Computed values

compound	case	theory	remark	result
otherwise hydrogen-terminated Si(110) surface	reaction SiH4(g) → SiH3* + H* (dissociative adsorption; SiH3 goes to the Ge atom and H to the Si atom) at two bonded surface atoms (bare Si and bare Ge), 1.25 nm² surface cell	transition-state theory on HSE06-D3(BJ)//r2SCAN+rVV10	r2SCAN+rVV10 missed its lab check on barriers	log10(k/s⁻¹) from the adsorbed state at 800 °C 9.7; log10(k/s⁻¹) from the adsorbed state at 1000 °C 10.1
H-covered Si(001)-2×1, strained by −1.5% in its plane	reaction H* + H* → H2(g) (recombinative desorption) at the two atoms of one dimer (Si-H and Si-H), 2.29 nm² cell	transition-state theory on ωB97M-V//r2SCAN+rVV10	r2SCAN+rVV10 missed its lab check on barriers	log10[k(400 °C)/s⁻¹] -8.0; log10[k(600 °C)/s⁻¹] -3.1; log10[k(800 °C)/s⁻¹] 0.0; log10[k(1000 °C)/s⁻¹] 2.1
hydroxylated (101) surface of α-cristobalite SiO2, 4.9 OH nm⁻², all single silanols	reaction O-InMe2* + O3 → O-InMe(OOOMe)* (oxidant's insertion; following O-H* + InMe3 → O-InMe2* + CH4; the grafted In is bonded to one O and one OH of the surface), 1.63 nm² surface cell	transition-state theory on ωB97M-V//r2SCAN+rVV10	not checked against measurements; one determinant describes ozone poorly; the surface has already gained unpaired spins	log10(k/s⁻¹) from the adsorbed state at 100 °C 11.6; log10(k/s⁻¹) from the adsorbed state at 200 °C 11.8; log10(k/s⁻¹) from the adsorbed state at 300 °C 11.9; log10(k/s⁻¹) from the adsorbed state at 400 °C 12.0
β-Si3N4(0001) bearing 6.0 NH2 groups and 6.0 NH groups per nm²	reaction N-Hf(C5H5)(NMe2)2* + N2H4 → N-Hf(C5H5)(NMe2)(NHNH2)* + HNMe2 (co-reactant's ligand exchange; following N-H* + HfCp(NMe2)3 → N-Hf(C5H5)(NMe2)2* + HNMe2; the grafted Hf is bonded to one NH of the surface), 1.50 nm² surface cell	transition-state theory on ωB97M-V//r2SCAN+rVV10	r2SCAN+rVV10 missed its lab check on barriers	log10(k/s⁻¹) from the adsorbed state at 300 °C 4.2; log10(k/s⁻¹) from the adsorbed state at 400 °C 5.4